DFT results

compound  system  theory  remark  minimum pseudocubic lattice parameter [Å]  intermediate pseudocubic lattice parameter [Å]  max(apc, bpc, cpc) [Å]
P21/c Hf0.5Zr0.5O2 co-doped with 3.12% La and 3.12% Al on the cation sublattice, charge-compensated by vacancies on 1.56% of O sites  fully relaxed Hf15Zr15LaAlO63 supercell, one special quasi-random structure  r²SCAN+rVV10  not checked against measurements  5.117  5.188  5.298
antipolar Pbca Hf0.5Zr0.5O2 co-doped with 6.25% La and 6.25% Sc on the cation sublattice and charge-compensated by 3.12% vacancies on the O sublattice  fully relaxed Hf14Zr14La2Sc2O62 supercell, one special quasi-random structure  r2SCAN  not checked against measurements  5.045  5.133  5.271